First-principles data

Formula & Symmetry & Method & m_e* [m₀] \\
\hline
Cu2MgSiSe2Te2 & C2, no. 5 & PBEsol & 0.10 \\